Crystal  Space group  Functional  Remark  Energy of mixing ΔE_mix (reference states: W2V2S5Te3 and W2Ti2S5Te3, both in space group Cm) [meV per atom]
monoclinic VTiW2S5Te3  Cm  LDA  doubtful: it includes the strain energy of another functional's geometry  4.217